{"compound": "hexagonal Ni6TaHf", "space_group": "P-6m2", "method": "r2SCAN+rVV10", "density of states within about 0.4 eV of the Fermi level [states/eV per atom]": 0.430}
{"compound": "tetragonal Al4Ag", "space_group": "I4/mmm", "system": "Cd_Ag defect, 1 out of 5", "method": "vdW-DF2", "remark": "doubtful", "density of states within about 0.4 eV of the Fermi level [states/eV per atom]": 0.385}